Calculated properties

crystal; space group; functional; result
ScPtP; Pnma; r2SCAN; "visible light transmission (VLT) at 10 nm film thickness 20 %; plasmonic figure of merit −ε′/ε″ at 633 nm 0.00; reflectivity R(λ = 633 nm) 50 %; absolute reflectance anisotropy between polarizations at 633 nm 1 points; mean imaginary relative permittivity ε″ due to interband transitions in the 800–2500 nm range 16.0; spectrally averaged (700–1350 nm) volume-normalised absorption of a small nanosphere in water 2.89 μm² per μm³"
orthorhombic TiNiSi; Pnma; r2SCAN; "visible light transmission (VLT) at 10 nm film thickness 21 %; plasmonic figure of merit −ε′/ε″ at 633 nm 0.00; reflectivity R(λ = 633 nm) 55 %; absolute reflectance anisotropy between polarizations at 633 nm 14 points; mean imaginary relative permittivity ε″ due to interband transitions in the 800–2500 nm range 40.6; spectrally averaged (700–1350 nm) volume-normalised absorption of a small nanosphere in water 4.1 μm² per μm³"
TiRuO4; Cmmm; r2SCAN; "visible light transmission (VLT) at 10 nm film thickness 69 %; plasmonic figure of merit −ε′/ε″ at 633 nm 0.00; reflectivity R(λ = 633 nm) 32 %; absolute reflectance anisotropy between polarizations at 633 nm 26 points; mean imaginary relative permittivity ε″ due to interband transitions in the 800–2500 nm range 4.3; spectrally averaged (700–1350 nm) volume-normalised absorption of a small nanosphere in water 3.5 μm² per μm³"
Cr2TiTe4; C2/m; r2SCAN; "visible light transmission (VLT) at 10 nm film thickness 46 %; plasmonic figure of merit −ε′/ε″ at 633 nm 0.00; reflectivity R(λ = 633 nm) 31 %; absolute reflectance anisotropy between polarizations at 633 nm 5 points; mean imaginary relative permittivity ε″ due to interband transitions in the 800–2500 nm range 18.0; spectrally averaged (700–1350 nm) volume-normalised absorption of a small nanosphere in water 7.3 μm² per μm³"
In4Sb3As; P-43m; r2SCAN+rVV10; "visible light transmission (VLT) at 10 nm film thickness 34 %; plasmonic figure of merit −ε′/ε″ at 532 nm 0.00; reflectivity R(λ = 532 nm) 39 %; absolute reflectance anisotropy between polarizations at 532 nm 0 points"
Ti3Ni4P4; Pm; r2SCAN; "visible light transmission (VLT) at 10 nm film thickness 22 %; plasmonic figure of merit −ε′/ε″ at 633 nm 0.00; reflectivity R(λ = 633 nm) 52 %; absolute reflectance anisotropy between polarizations at 633 nm 10 points"
VTe2; P-6m2; r2SCAN+rVV10; "visible light transmission (VLT) at 10 nm film thickness 34 %; plasmonic figure of merit −ε′/ε″ at 633 nm 0.00; reflectivity R(λ = 633 nm) 39 %; absolute reflectance anisotropy between polarizations at 633 nm 11 points"
NbAs; I41md; r2SCAN+rVV10; "visible light transmission (VLT) at 10 nm film thickness 23 %; plasmonic figure of merit −ε′/ε″ at 633 nm 0.00; reflectivity R(λ = 633 nm) 51 %; absolute reflectance anisotropy between polarizations at 633 nm 2 points"
In6Se7; P21/m; r2SCAN+rVV10; "visible light transmission (VLT) at 10 nm film thickness 41 %; plasmonic figure of merit −ε′/ε″ at 633 nm 0.00; reflectivity R(λ = 633 nm) 36 %; absolute reflectance anisotropy between polarizations at 633 nm 4 points; mean imaginary relative permittivity ε″ due to interband transitions in the 800–2500 nm range 1.5; spectrally averaged (700–1350 nm) volume-normalised absorption of a small nanosphere in water 1.13 μm² per μm³"
BiSb2Se3; P-3m1; r2SCAN+rVV10; "visible light transmission (VLT) at 10 nm film thickness 12 %; plasmonic figure of merit −ε′/ε″ at 1550 nm 0.00; reflectivity R(λ = 1550 nm) 47 %; absolute reflectance anisotropy between polarizations at 1550 nm 1 points"
Si2TeS; Pm; r2SCAN+rVV10; "visible light transmission (VLT) at 10 nm film thickness 17 %; plasmonic figure of merit −ε′/ε″ at 633 nm 0.00; reflectivity R(λ = 633 nm) 58 %; absolute reflectance anisotropy between polarizations at 633 nm 10 points; mean imaginary relative permittivity ε″ due to interband transitions in the 800–2500 nm range 12.9; spectrally averaged (700–1350 nm) volume-normalised absorption of a small nanosphere in water 2.4 μm² per μm³"
DyCu4In; F-43m; r2SCAN; "visible light transmission (VLT) at 10 nm film thickness 14 %; plasmonic figure of merit −ε′/ε″ at 800 nm 0.072; reflectivity R(λ = 800 nm) 74 %; absolute reflectance anisotropy between polarizations at 800 nm 0 points"
TiS5; Cmcm; r2SCAN+D4; "visible light transmission (VLT) at 10 nm film thickness 35 %; width of the photon-energy range with indefinite permittivity 0.00 eV; metric chroma (C*) 5; lightness index L* 69; a* (+ red, − green) -5; b* (yellowness/blueness) 1"
ScTi2O5; C2/c; r2SCAN; "visible light transmission (VLT) at 10 nm film thickness 91 %; plasmonic figure of merit −ε′/ε″ at 633 nm 0.00; reflectivity R(λ = 633 nm) 10 %; absolute reflectance anisotropy between polarizations at 633 nm 6 points; mean imaginary relative permittivity ε″ due to interband transitions in the 800–2500 nm range 7.4; spectrally averaged (700–1350 nm) volume-normalised absorption of a small nanosphere in water 13.0 μm² per μm³"
CaSb3O6; R-3; r2SCAN; "visible light transmission (VLT) at 10 nm film thickness 84 %; plasmonic figure of merit −ε′/ε″ at 633 nm 0.00; reflectivity R(λ = 633 nm) 15 %; absolute reflectance anisotropy between polarizations at 633 nm 4 points"
chalcopyrite CdSnAs2; -; r2SCAN+rVV10; "visible light transmission (VLT) at 10 nm film thickness 36 %; plasmonic figure of merit −ε′/ε″ at 532 nm 0.00; reflectivity R(λ = 532 nm) 36 %; absolute reflectance anisotropy between polarizations at 532 nm 2 points"
Sc4CP2; R-3m; r2SCAN; "visible light transmission (VLT) at 10 nm film thickness 37 %; plasmonic figure of merit −ε′/ε″ at 633 nm 0.00; reflectivity R(λ = 633 nm) 42 %; absolute reflectance anisotropy between polarizations at 633 nm 5 points; mean imaginary relative permittivity ε″ due to interband transitions in the 800–2500 nm range 21.2; spectrally averaged (700–1350 nm) volume-normalised absorption of a small nanosphere in water 5.3 μm² per μm³"
Ge5As2Te8; P-3m1; r2SCAN+rVV10; "visible light transmission (VLT) at 10 nm film thickness 8 %; plasmonic figure of merit −ε′/ε″ at 1550 nm 0.00; reflectivity R(λ = 1550 nm) 72 %; absolute reflectance anisotropy between polarizations at 1550 nm 2 points"
WC-type HfS; -; r2SCAN; "visible light transmission (VLT) at 10 nm film thickness 23 %; plasmonic figure of merit −ε′/ε″ at 633 nm 0.00; reflectivity R(λ = 633 nm) 51 %; absolute reflectance anisotropy between polarizations at 633 nm 5 points; mean imaginary relative permittivity ε″ due to interband transitions in the 800–2500 nm range 14.4; spectrally averaged (700–1350 nm) volume-normalised absorption of a small nanosphere in water 2.91 μm² per μm³"
Ge2TeSe; Pm; r2SCAN+rVV10; "visible light transmission (VLT) at 10 nm film thickness 11 %; plasmonic figure of merit −ε′/ε″ at 633 nm 0.00; reflectivity R(λ = 633 nm) 63 %; absolute reflectance anisotropy between polarizations at 633 nm 6 points; mean imaginary relative permittivity ε″ due to interband transitions in the 800–2500 nm range 20.3; spectrally averaged (700–1350 nm) volume-normalised absorption of a small nanosphere in water 1.7 μm² per μm³"
Hg3SeS2; Imm2; r2SCAN+rVV10; "visible light transmission (VLT) at 10 nm film thickness 55 %; plasmonic figure of merit −ε′/ε″ at 633 nm 0.00; reflectivity R(λ = 633 nm) 28 %; absolute reflectance anisotropy between polarizations at 633 nm 0 points; CIELAB a* − b* 2.8"
Hg2SnGeAs4; I-4; r2SCAN; "visible light transmission (VLT) at 10 nm film thickness 36 %; plasmonic figure of merit −ε′/ε″ at 633 nm 0.00; reflectivity R(λ = 633 nm) 41 %; absolute reflectance anisotropy between polarizations at 633 nm 5 points; CIELAB a* − b* 5.8"
Hg5Te4S; R3m; r2SCAN+rVV10; "visible light transmission (VLT) at 10 nm film thickness 38 %; plasmonic figure of merit −ε′/ε″ at 1064 nm 0.00; reflectivity R(λ = 1064 nm) 32 %; absolute reflectance anisotropy between polarizations at 1064 nm 0 points"
Ta3WTe2S6; Imm2; r2SCAN; "visible light transmission (VLT) at 10 nm film thickness 50 %; reflectivity R(λ = 633 nm) 30 %; absolute reflectance anisotropy between polarizations at 633 nm 8 points"
VNiSi; Pnma; r2SCAN; "visible light transmission (VLT) at 10 nm film thickness 21.8 %; plasmonic figure of merit −ε′/ε″ at 555 nm 0.00; reflectivity R(λ = 555 nm) 51 %; absolute reflectance anisotropy between polarizations at 555 nm 15 points"
Sn2TeSe; Pm; r2SCAN+rVV10; "visible light transmission (VLT) at 10 nm film thickness 13 %; plasmonic figure of merit −ε′/ε″ at 633 nm 0.00; reflectivity R(λ = 633 nm) 64 %; absolute reflectance anisotropy between polarizations at 633 nm 6 points; mean imaginary relative permittivity ε″ due to interband transitions in the 800–2500 nm range 22.0; spectrally averaged (700–1350 nm) volume-normalised absorption of a small nanosphere in water 2.0 μm² per μm³"
Cu2TiTe3; C2/m; r2SCAN+rVV10; "visible light transmission (VLT) at 10 nm film thickness 31 %; plasmonic figure of merit −ε′/ε″ at 633 nm 0.00; reflectivity R(λ = 633 nm) 43 %; absolute reflectance anisotropy between polarizations at 633 nm 2 points; CIELAB a* − b* -0.4"